Calculated properties

W-Al compound WAl12 (Im-3) / MACE-MPA-0 (machine-learned potential) / volume: 16.5 Å³/atom
Sr2ZrNbO6 (P4/m) / vdW-DF-C09 / density of states within about 0.2 eV of the Fermi level: 0.250 states/eV per atom